DFT results

We ran r²SCAN on Cu2O10PtRa3Y2 (space group C2/m) and found that its net magnetic moment μ is 0.00 μB/atom.
We ran r2SCAN+rVV10 on (NH4)2Si(NH3)S3·2NH3 (space group P-1) and found that its VB1–VB2 splitting is 0.00 eV.
We ran r²SCAN on MgNpS3 (space group P21/m) and found that its electron effective mass at 15° from [10−1] is 5.5 m0, its electron effective mass along the b axis is 20 m0 and its electron effective mass at 18° from [101] is 25 m0.
When I6LuSb (space group C2) is calculated with r2SCAN+rVV10, the electron effective mass at 5° from [101] is 0.60 m0, the electron effective mass along the b axis is 3.0 m0 and the electron effective mass at 4° from [10−1] is 3.8 m0.
When AgAl11Mg17 (space group Cm) is calculated with r²SCAN, the N(EF) is 0.32 per eV per atom.
We ran r²SCAN on Ca6Zn16N (space group Im-3m) and found that its ħω_p (intraband, unscreened) is 3.68 eV, its lowest plasmon frequency is 11.65 eV, its localized surface plasmon resonance quality factor −ε1/ε2 at 633 nm is 0.62, its fraction of incident sunlight absorbed by an opaque specimen is 31 %, its T_lum (film thickness 10 nm) is 20 % and its mean imaginary part of the interband dielectric function from 800 to 2500 nm is 49.
We ran r2SCAN+U on CaLaMn2O6 (space group P21/m) and found that its average volume per atom is 11.3 A^3/atom.
We ran r2SCAN+rVV10 on Ag2AlBiSe4 (space group Pmn21) and found that its distance between the nearest aluminum and selenium atoms is 2.36 Å, its distance between the nearest silver and selenium atoms is 2.62 Å and its distance between the nearest bismuth and selenium atoms is 2.72 Å.